DFT results

We ran r2SCAN-L on ZrTi3Si2 (space group Fmm2) (remark: doubtful: it includes the strain energy of another functional's geometry) and found that its formation energy is -0.6 eV per atom.
When Ca3Mn2O7 (space group I4/mmm) is calculated with r2SCAN (remark: not the ground state), the lattice constant a is 3.719 Å, the lattice constant c is 19.17 Å, the density is 4.285 g/cm³ and the mean distance to the nearest neighbour is 2.000 Å. Measurements on it find a = 3.696, c = 19.487 Å (Ruddlesden-Popper type).
We ran PET-MAD-S 1.6 (machine-learned potential) on RuIn2 (space group I4/mcm) (cell parameters taken from RuSn2) (remark: doubtful) and found that its shear modulus (Hill average) is 70.79 GPa, its Young's modulus (Hill average) is 185.3 GPa, its elastic constant C11 is 207.8 GPa, its elastic constant C12 is 132.4 GPa, its elastic constant C13 is 120.0 GPa and its elastic constant C33 is 313.9 GPa.
We ran CHGNet 0.3.0 (machine-learned potential) on Ti2FeF9 (space group P-3m1) and found that its bulk modulus is 79 GPa.
When NbCoSe2 (space group P-4m2) ((001) biaxial strain, ε_∥ = +3.6%, ε_⊥ = 0) is calculated with r2SCAN+rVV10, the theoretical band gap is 0.0 eV.
When Sr4Sn3Si (space group Pmm2) (on the lattice of Sr4Ga3Si) is calculated with PBEsol, the density of states within about 0.2 eV of the Fermi level is 0.488 states/eV per atom.
When LiCoAs2O7 (space group C2) is calculated with r2SCAN, the magnetic moment is 0.0 μB per atom.
When Ag2S (space group Cmcm) is calculated with PBEsol+D3(BJ), the electron effective mass is 0.30 electron masses. In the lab, Ag2S (P21/c) shows an electron mass of 0.2 m_e (300 K).
When VSnPtS6 (space group P3m1) is calculated with revTPSS (remark: doubtful: it includes the strain energy of another functional's geometry), the formation energy is -0.5 eV per atom.
When In2Al2NAs3 (space group Amm2) (shear strain of +4.5% between the [100] and [001] directions) is calculated with r2SCAN-L (remark: doubtful: the average over energy may be far from the value at the Fermi level itself, and can even change the other way), the density of states within about 0.2 eV of the Fermi level is 0.131 states/eV per atom.
When MoRu5 (space group Cmmm) is calculated with PBEsol, the formation energy is 0.1 eV per atom.
When C6H14O5 (space group C2) (at 4.5 GPa) is calculated with r2SCAN+rVV10, the hole mass (harmonic mean over directions) is 1.861 m_e.
We ran optB86b-vdW on Ge3Si2C (space group Cm) and found that its density of states within about 0.2 eV of the Fermi level is 0.080 states/eV per atom.
We ran r2SCAN on ScHfNi4Al2 (space group P-6m2) and found that its density of states within about 0.2 eV of the Fermi level is 0.701 states/eV per atom, its shear modulus (Hill average) is 58.39 GPa, its Young's modulus (Hill average) is 154.5 GPa, its elastic constant C11 is 237.1 GPa, its elastic constant C12 is 115.4 GPa and its elastic constant C13 is 101.0 GPa.
When Mg2HfBiO6 (space group R3) ((0001) plane strained biaxially by +2.4%) is calculated with r2SCAN, the lattice constant a is 5.493 Å, the lattice constant c is 14.09 Å, the density is 7.201 g/cm³, the mean distance to the nearest neighbour is 2.084 Å, the shortest distance from Bi to its first shell of neighbours is 2.231 Å and the longest distance from Bi to its first shell of neighbours is 2.322 Å.
When Sc2Ni2Zn (space group Immm) is calculated with r2SCAN, the longest distance from Zn to its first shell of neighbours is 2.475 Å.